Calculated properties

AlMe3 adsorbed on fluorinated rutile GeO2(110), with 5.6 terminal F and 5.6 bridging F per nm², coverage 0.93 per nm², reacted: split into AlCH3 (on F and O) and C2H6 (unbound), 2 Al-C bonds opened and 1 C-C bond formed by rev-vdW-DF2//r2SCAN+rVV10 (remark: not checked against measurements; electrons probably enter the slab's conduction band, so it's sensitive to the cell and method; depends on the slab's thickness; counts from the monomer, though the vapour can be largely dimers) => E$_{ads}$ for reactive adsorption from the gas phase (negative if exothermic) -3.02 eV
wurtzite Ga0.75Sc0.25N with Lu on 4.17% of the cation sites, stress-free, one quasi-random Ga34Sc12Lu2N48 cell, uniform polarization reversal through the layered hexagonal structure by HSE06 on r2SCAN+rVV10 geometries (remark: not checked against measurements) => switching barrier E$_{b}$ 249.0 meV per formula unit
otherwise clean silicon (001)-(2×1) surface whose top atomic layer is germanium, reaction Si2H5* → SiH2* + SiH3* (decomposition of an adsorbed fragment; the group's SiH3 moves to a surface Ge atom that is three or more bonds from its site, and its Si atom bonds to a surface Ge atom that is two bonds from its site) at the two atoms of one dimer (Ge-Si2H5 and Ge-H), 2.36 nm² cell by HSE06-D3(BJ)//r2SCAN+rVV10 (remark: not checked against measurements; a state with two lone dangling bonds may have a lower, spin-polarized form) => energy of reaction 0.22 eV
GeSi$_{3}$ (P$\bar{4}$m2, no. 115), Ge-site Ti (TiGe), an ordered alloy by HSE (remark: this method missed its lab check) => only stable charge state q 0.00 e